Computed values

Calculations on the reaction N-H* + HfCp(NMe2)3 → N-Hf(C5H5)(NMe2)2* + HNMe2 (HfCp(NMe2)3 = (cyclopentadienyl)tris(dimethylamido)hafnium) at a full inhibitor layer of 1,2,4-triazole (bound by triazole + NH2* → C2H2N3* + NH3; 3.4 per nm²), less one molecule per cell, on non-crystalline Si3N4 with 4.3 surface NH2 and 4.3 surface NH per square nanometer (1.16 nm² slab cell, gas phase at 10 Pa) with transition-state theory on optB88-vdW//r2SCAN+rVV10 (remark: not checked against measurements; a lower path may exist; an unconfirmed saddle; its edge-sharing tetrahedra may be unusually reactive; one patch of a glass that a learned potential made; the slab has a lower form; with estimated vibrations) yield an Arrhenius activation energy of the surface reaction starting from the adsorbed state at 250 °C of 1.57 eV, a log10 of the first-order rate constant for reaction of the adsorbed species, in s⁻¹, at 250 °C of -5.5, a log10 kr (reverse reaction, kr in s⁻¹) at 250 °C of 11.2 and a log10 of the reaction probability per surface collision at 250 °C of -12.0. With transition-state theory on ωB97M-V//r2SCAN+rVV10, we obtain for the reaction O-H* + Ru(tmm)(CO)3 → O-Ru(CO)3(tmm·H)* (Ru(tmm)(CO)3 = tricarbonyl(trimethylenemethane)ruthenium) at a full inhibitor layer of trimethoxy(propyl)silane (bound by Si(nPr)(OMe)3 + H* → SiC5H13O2* + CH4O; 2.3 per nm²), less one molecule per cell, on monoclinic ZrO2(-111), hydroxylated (4.5 bridging OH per nm²) (1.33 nm² slab cell, gas phase at 10 Pa) (remark: not checked against measurements; from a constrained structure, not a true saddle; the true top may be higher; with estimated vibrations) an Arrhenius activation energy of the surface reaction starting from the adsorbed state at 250 °C of 1.46 eV, a log10 of the first-order rate constant for reaction of the adsorbed species, in s⁻¹, at 250 °C of -1.5, a log10 kr (reverse reaction, kr in s⁻¹) at 250 °C of 7.3 and a lg(rf / s⁻¹) per site, reverse reaction excluded, T = 250 °C of -3.0. Calculations on the reaction OH* + Si(OH)(OtBu)3 → C12H27O4Si* + H2O (Si(OH)(OtBu)3 = tris(tert-butoxy)(hydroxy)silane) on OH-terminated amorphous SiO2 (4.1 OH nm⁻²) (1.45 nm² slab cell, gas phase at 10 Pa) with transition-state theory on optB88-vdW//r2SCAN+rVV10 (remark: r2SCAN+rVV10 missed its lab check on sticking probabilities; one patch of a glass that a learned potential made; the slab has a lower form; with estimated vibrations) yield an Arrhenius activation energy of the surface reaction starting from the adsorbed state at 250 °C of 1.47 eV, a log10 of the first-order rate constant for reaction of the adsorbed species, in s⁻¹, at 250 °C of -1.5, a log10 kr (reverse reaction, kr in s⁻¹) at 250 °C of -1.1 and a log10 of the reaction probability per surface collision at 250 °C of -4.2. Calculations on the reaction aniline → NHPh* + H* (by N-H scission) on HfO2 (amorphous, bare surface) (1.19 nm² slab cell, gas phase at 10 Pa) with transition-state theory on optB88-vdW//r2SCAN+rVV10 (remark: r2SCAN+rVV10 missed its lab check on sticking probabilities; one patch of a glass that a learned potential made) yield an Arrhenius activation energy of the surface reaction starting from the adsorbed state at 250 °C of 0.47 eV, a log10 of the first-order rate constant for reaction of the adsorbed species, in s⁻¹, at 250 °C of 8.6, a log10 kr (reverse reaction, kr in s⁻¹) at 250 °C of 9.7 and a lg(rf / s⁻¹) per site, reverse reaction excluded, T = 250 °C of 4.4. Calculations on the reaction [C4H9S]* + TaCl5 → Cl* + [C4H9S]TaCl4 at a full inhibitor layer of butanethiol (bound by BuSH → C4H9S* + ½ H2; 6.1 per nm²) on bare Cu(111) surface (1.48 nm² slab cell, gas phase at 10 Pa) with transition-state theory on r2SCAN+rVV10 (remark: not checked against measurements; from a constrained structure, not a true saddle; the top may be a constrained point on the way into the layer; with estimated vibrations) yield an Arrhenius activation energy of the surface reaction starting from the adsorbed state at 400 °C of 4.42 eV, a log10 of the forward prefactor in s⁻¹ at 400 °C, with the adsorbed state as the initial state of 12.8, a log10 of the first-order rate constant for reaction of the adsorbed species, in s⁻¹, at 400 °C of -20.3 and a log10 of the reaction probability per surface collision at 400 °C of -34.2. With transition-state theory on r2SCAN+rVV10, we obtain for the reaction OctPO3H2 → C8H18O3P* + H* (by O-H scission; OctPO3H2 = octylphosphonic acid) on bare W(110) (1.48 nm² cell, gas at 10 Pa) (remark: this method missed its lab check on sticking probabilities; crowded by its periodic images) an Arrhenius activation energy of the surface reaction starting from the adsorbed state at 250 °C of 0.10 eV, a log10 of the forward prefactor in s⁻¹ at 250 °C, with the adsorbed state as the initial state of 13.3, a log10 of the first-order rate constant for reaction of the adsorbed species, in s⁻¹, at 250 °C of 12.3, a log10 kr (reverse reaction, kr in s⁻¹) at 250 °C of -4.5 and a log10 of the reaction probability per surface collision at 250 °C of 0.0. With transition-state theory on optB88-vdW//r2SCAN+rVV10, we obtain for the reaction MoCl5 → MoCl4* + Cl* at a full inhibitor layer of acetic acid (bound by AcOH + OH* → C2H3O2* + H2O; 4.1 per nm²) on OH-terminated amorphous TiO2 (4.1 OH nm⁻²) (1.46 nm² slab cell, gas phase at 10 Pa) (remark: not checked against measurements; one patch of a glass that a learned potential made; with estimated vibrations) an Arrhenius activation energy of the surface reaction starting from the adsorbed state at 400 °C of 0.58 eV, a log10 of the first-order rate constant for reaction of the adsorbed species, in s⁻¹, at 400 °C of 8.8, a log10 kr (reverse reaction, kr in s⁻¹) at 400 °C of 10.9 and a lg(rf / s⁻¹) per site, reverse reaction excluded, T = 400 °C of 2.2. Calculations on the reaction HfCl4 → HfCl3* + Cl* at a full inhibitor layer of aniline (bound by aniline → C6H6N* + ½ H2; 4.3 per nm²) on clean NiAl(110) surface (0.92 nm² slab cell, gas phase at 10 Pa) with transition-state theory on optB88-vdW//r2SCAN+rVV10 (remark: not checked against measurements; the inhibitors move aside, over an unknown barrier; the top may be a constrained point on the way into the layer; with estimated vibrations) yield an Arrhenius activation energy of the surface reaction starting from the adsorbed state at 250 °C of 1.28 eV, a log10 of the first-order rate constant for reaction of the adsorbed species, in s⁻¹, at 250 °C of 0.2, a log10 kr (reverse reaction, kr in s⁻¹) at 250 °C of 6.8 and a lg(rf / s⁻¹) per site, reverse reaction excluded, T = 250 °C of -8.5. With transition-state theory on rev-vdW-DF2//r2SCAN+rVV10, we obtain for the reaction Ru(EtCp)2 → C14H17Ru* + H* (by C-H scission; Ru(EtCp)2 = bis(ethylcyclopentadienyl)ruthenium) at a full inhibitor layer of methoxytrimethylsilane (bound by SiMe3(OMe) → SiC4H11O* + ½ H2; 2.5 per nm²) on bare Ru(0001) surface (1.57 nm² slab cell, gas phase at 10 Pa) (remark: not checked against measurements; an unconfirmed saddle; with estimated vibrations) an Arrhenius activation energy of the surface reaction starting from the adsorbed state at 250 °C of 1.12 eV, a log10 of the first-order rate constant for reaction of the adsorbed species, in s⁻¹, at 250 °C of 2.1, a log10 kr (reverse reaction, kr in s⁻¹) at 250 °C of 4.1 and a log10 of the reaction probability per surface collision at 250 °C of -11.5. With transition-state theory on r2SCAN+rVV10, we obtain for the reaction SiMe3Cl → SiMe3* + Cl* (SiMe3Cl = chlorotrimethylsilane) on bare Mo(110) surface (1.12 nm² slab cell, gas phase at 10 Pa) (remark: this method missed its lab check on sticking probabilities) an Arrhenius activation energy of the surface reaction starting from the adsorbed state at 250 °C of 0.36 eV, a log10 of the forward prefactor in s⁻¹ at 250 °C, with the adsorbed state as the initial state of 12.1, a log10 of the first-order rate constant for reaction of the adsorbed species, in s⁻¹, at 250 °C of 8.6, a log10 kr (reverse reaction, kr in s⁻¹) at 250 °C of -7.6 and a log10 of the reaction probability per surface collision at 250 °C of -0.5. With transition-state theory on rev-vdW-DF2//r2SCAN+rVV10, we obtain for the reaction MoCp2H2 → MoH2(C5H5)* + C5H5* (MoCp2H2 = bis(cyclopentadienyl)dihydridomolybdenum) at a full inhibitor layer of bis(dimethylamino)dimethylsilane (bound by SiMe2(NMe2)2 → SiC4H12N* + C2H6N*; 1.1 per nm²), less one molecule per cell, on clean TiN(100) surface (1.78 nm² slab cell, gas phase at 10 Pa) (remark: not checked against measurements; a spectator ligand has slipped on or left its metal; an unconfirmed saddle; its electronic state is in doubt; with estimated vibrations) an Arrhenius activation energy of the surface reaction starting from the adsorbed state at 250 °C of 1.64 eV, a log10 of the first-order rate constant for reaction of the adsorbed species, in s⁻¹, at 250 °C of -2.7, a log10 kr (reverse reaction, kr in s⁻¹) at 250 °C of -4.7 and a log10 of the reaction probability per surface collision at 250 °C of -3.9. Calculations on the reaction [C2H5O]* + HfCl4 → Cl* + [C2H5O]HfCl3 at a full inhibitor layer of ethanol (bound by EtOH + OH* → C2H5O* + H2O; 4.7 per nm²) on OH-terminated amorphous Ta2O5 (4.7 OH nm⁻²) (1.27 nm² slab cell, gas phase at 10 Pa) with transition-state theory on optB88-vdW//r2SCAN+rVV10 (remark: not checked against measurements; from a constrained structure, not a true saddle; one patch of a glass that a learned potential made; the products lie above the transition state; the slab has a lower form; the top may be a constrained point on the way into the layer; with estimated vibrations) yield an Arrhenius activation energy of the surface reaction starting from the adsorbed state at 250 °C of 0.24 eV, a log10 of the first-order rate constant for reaction of the adsorbed species, in s⁻¹, at 250 °C of 9.8 and a log10 of the reaction probability per surface collision at 250 °C of -2.2. Calculations on the reaction CH3O3S* + H2 → MeSO3H + H* at a full inhibitor layer of methanesulfonic acid (bound by MeSO3H + OH* → CH3SO3* + H2O; 3.6 per nm²) on OH-terminated amorphous Al2O3 (7.2 OH nm⁻²) (1.11 nm² slab cell, gas phase at 10 Pa) with transition-state theory on r2SCAN+rVV10 (remark: this method missed its lab check on layers' densities and losses; a lower path may exist; one patch of a glass that a learned potential made; the reference surface relaxed to a lower form; the slab has a lower form) yield an Arrhenius activation energy of the surface reaction starting from the adsorbed state at 250 °C of 2.09 eV, a log10 of the forward prefactor in s⁻¹ at 250 °C, with the adsorbed state as the initial state of 10.5, a log10 of the first-order rate constant for reaction of the adsorbed species, in s⁻¹, at 250 °C of -9.7, a log10 kr (reverse reaction, kr in s⁻¹) at 250 °C of 7.9 and a log10 of the reaction probability per surface collision at 250 °C of -23.9. With transition-state theory on rev-vdW-DF2//r2SCAN+rVV10, we obtain for the reaction [C4H9S]* + HfCl4 → Cl* + [C4H9S]HfCl3 at a full inhibitor layer of butanethiol (bound by BuSH → C4H9S* + H*; 4.4 per nm²), less one molecule per cell, on bare NiSi(010), in the setting Pnma, whose b is the shortest axis (1.13 nm² cell, gas at 10 Pa) (remark: not checked against measurements; from a constrained structure, not a true saddle; the reference layer relaxed to a lower form; the slab has a lower form; with estimated vibrations) an Arrhenius activation energy of the surface reaction starting from the adsorbed state at 250 °C of 0.58 eV, a log10 of the first-order rate constant for reaction of the adsorbed species, in s⁻¹, at 250 °C of 7.5 and a log10 of the reaction probability per surface collision at 250 °C of -7.4. Calculations on the reaction OH* + H2 → H* + H2O on a-WO3 with 4.1 OH/nm² (W native oxide model) (1.46 nm² slab cell, gas phase at 10 Pa) with transition-state theory on rev-vdW-DF2//r2SCAN+rVV10 (remark: r2SCAN+rVV10 missed its lab check on barriers; an upper limit; from a constrained structure, not a true saddle; one patch of a glass that a learned potential made; with estimated vibrations) yield an Arrhenius activation energy of the surface reaction starting from the adsorbed state at 250 °C of 1.62 eV, a log10 of the first-order rate constant for reaction of the adsorbed species, in s⁻¹, at 250 °C of -3.4 and a log10 of the reaction probability per surface collision at 250 °C of -16.7.